First-principles data

| Crystal | Symmetry | Theory | Mean atomic volume [A^3/atom] |
|---|---|---|---|
| AlMo | P6₃/mmc | DFT-LDA | 14.9 |
| Al₃RhCo₂ | Cmmm | DFT (PBEsol) | 11.9 |